Computed values

When hexagonal RbY2TlS4 (11-20) (space group P-6m2) (10.0 Å film) is calculated with HISS (remark: doubtful: it includes the strain energy of another functional's geometry), the surface energy is 0.66 J m-2. When monoclinic Zr8N3O2 (110) (space group C2/m) (16.5 Å film) is calculated with WC (remark: doubtful: it includes the strain energy of another functional's geometry), the surface energy is 2.09 J m-2. We ran PBEsol on the (11-20) surface of Na2Li2CaBi2 (space group R-3m) (12.3 Å film) and found that its surface energy is 0.49 J m-2. We ran MACE-MPA-0 (machine-learned potential) on orthorhombic LiSrAs (010) (space group Pnma) (6.7 Å film) and found that its surface energy is 0.68 J m-2. When the (100) surface of LaBiTe (space group Pnma) (8.0 Å film) is calculated with MS1 (remark: doubtful: it includes the strain energy of another functional's geometry), the surface energy is 0.95 J m-2. When orthorhombic ordered GaP0.2As0.8 (100) (space group Imm2) (7.9 Å film) is calculated with LDA (remark: doubtful: it includes the strain energy of another functional's geometry), the surface energy is 0.83 J m-2. When mu-phase Ta7Ni6 (10-11) (12.5 Å film) is calculated with r2SCAN+rVV10, the surface energy is 3.36 J m-2. We ran r2SCAN on the (11-20) surface of HgAs2 (space group P-3m1) (5.5 Å film) (remark: doubtful: it includes the strain energy of another functional's geometry) and found that its surface energy is 0.33 J m-2. When tetragonal HfMn4As2 (001) (space group P42/mnm) (9.4 Å film) is calculated with r2SCAN (remark: doubtful: it includes the strain energy of another functional's geometry), the surface energy is 1.25 J m-2. We ran EAM (force field) on monoclinic TaW5 (110) (space group C2/m) (9.0 Å film) and found that its surface energy is 2.88 J m-2. When the (110) surface of WCo3Al2 (space group P4/mmm) (5.8 Å film) is calculated with PBEsol, the surface energy is 2.81 J m-2. We ran LDA on arsenopyrite-type FeAsTe (010) (6.0 Å film) (remark: doubtful: it includes the strain energy of another functional's geometry) and found that its surface energy is 1.45 J m-2.